Crystal; Space group; Case; Theory; Remark; Result
W2MoCo3; Pmm2; -; PET-OMat-S (machine-learned potential); without LO-TO splitting; highest Γ-point phonon frequency 234 cm^-1
PbGe3Te4; Cm; -; PET-OMat-S (machine-learned potential); -; configurational energy (R3m ordering taken as zero) -14.10 meV atom⁻¹
Ru3TaO8; R-3; -; SevenNet-0 (machine-learned potential); -; "Voigt–Reuss–Hill shear modulus 82.36 GPa; Young's modulus E in the Hill approximation 222.6 GPa; stiffness matrix element C11 342.1 GPa; stiffness matrix element C12 177.2 GPa; stiffness matrix element C13 210.9 GPa; stiffness matrix element C33 375.1 GPa"
Bi3CoMn; Cmmm; -; r²SCAN; -; "density of states within about 0.2 eV of the Fermi energy 0.492 states/eV per atom; spin polarization around the Fermi energy -7.38 %; highest spin magnetic moment among all atomic sites 3.978 μB"
SnPb2MgS4; C2/m; -; r²SCAN; doubtful; ε(0) 115.2
HfLa3N2; I4/mmm; -; r²SCAN; -; V/N 22.2 A^3/atom
Zn2UGe2; I4/mmm; -; SevenNet-0 (machine-learned potential); without LO-TO splitting; highest Γ-point phonon frequency 247 cm^-1
Mn7Ru; I4/mmm; -; MACE-MPA-0 (machine-learned potential); not the ground state; bulk modulus 140 GPa
BaPt2As; I-42d; -; PET-MAD-S 1.6 (machine-learned potential); doubtful; V/N 28.0 A^3/atom
Ag2F3; R-3c; started as R-3; GGA-PBEsol; -; E_f -0.99 eV per atom
NiMg2; I4/mcm; -; PET-OMat-S (machine-learned potential); without LO-TO splitting; highest Γ-point phonon frequency 281 cm^-1
BaTiS3; Pm-3m; -; LDA; -; density of states within about 0.2 eV of the Fermi energy 0.282 states/eV per atom
K2PbCl4; C2/m; +1.6% biaxial strain in the (001) plane; r²SCAN; -; V/N 31.9 A^3/atom
SnZnPb2Te4; P2/m; -; r²SCAN; -; calculated band gap Eg 0.00 eV
Ta2NaKO6; Amm2; -; WC; doubtful; me* 0.40 mₑ
MoHfS2Te2; P-6m2; -; r2SCAN+rVV10; -; "ρ 7.342 g/cm³; average nearest-neighbour interatomic distance 2.680 angstrom; unit-cell edge length a 3.320 angstrom; lattice constant c 14.07 angstrom; average distance from the Hf site to its 6 nearest neighbors 2.919 angstrom"